Calculated properties

Calculations on interstitial Mo in monoclinic HfO2 (P21/c) (net spin 1 μB at charge +3 and 2 μB at charge +2, in a metastable form at charge +2) with HISS (remark: a lower electronic state was found; the host also self-traps holes; such values missed their lab check) yield a 0 K emission peak width (FWHM) for capture of a VBM hole by the +2 charge state of 0.44 eV.

With DD-r2SCAN, we obtain for the silicon self-interstitial in 4H-SiC (P63mc, #186) (overall spin moment 1 μB when the defect charge is +1, 0 μB when it is 0) (remark: a lower state was found; one charge is never the lowest (negative U); such values missed their lab check) an emission linewidth at 0 K for electron capture by the +1 charge state of 0.40 eV and a 0 K emission peak width (FWHM) for capture of a VBM hole by the 0 charge state of 0.42 eV.